Calculated properties

With PET-OMAD-S (machine-learned potential), we obtain for SrLa$_{3}$Zn$_{2}$ (P4/mmm, no. 123) a shear modulus (Hill average) of 13.26 GPa, a Young's modulus (Hill average) of 34.39 GPa, an elastic constant C11 of 45.33 GPa, an elastic constant C12 of 32.60 GPa, an elastic constant C13 of 20.48 GPa and an elastic constant C33 of 29.62 GPa.
When CaCO3 (R-3c) is measured, the shear modulus is 32 GPa (calcite, isotropic polycrystal average), the Young's modulus is 88.3 GPa (polycrystal, pressed powder compact, 8 um particles, extrapolated to zero porosity, beam bending), the C11 is 144.5 GPa (calcite, single crystal, 298 K), the C12 is 54.2 GPa (calcite, single crystal) and the C13 is 51.2 GPa (calcite, single crystal). With GGA-PBEsol, we obtain for calcite calcium carbonate (R$\bar{3}$c, no. 167) a shear modulus (Hill average) of 32.59 GPa, a Young's modulus (Hill average) of 86.24 GPa, an elastic constant C11 of 156.8 GPa, an elastic constant C12 of 64.80 GPa and an elastic constant C13 of 59.79 GPa.